crystal  space group  theory  result
Br3RbSr  R3c  r2SCAN  volume per atom 40 Å^3/atom
Hf2Au  I4/mmm  r2SCAN  crystallographic density Dx 15.11 g/cm^3; energy above the lowest-energy combination of other phases -70 meV atom⁻¹; cohesive energy 5.84 eV/atom; density of states at the Fermi energy 0.28 per eV per atom